Computed values

r2SCAN+rVV10 run on adsorbate-free Al (111) facet, surface Al atom (bonded to 9 Al, and to N of the adsorbate; 0.3 Å above the adsorbate-free surface's top heavy atom) beside intact adsorbed aniline, coverage 0.91 per nm² finished: min. Al-Al bond distance = 2.84 Å, largest bonded Al–Al distance = 3.02 Å, Al–N bond length to the adsorbate = 2.20 Å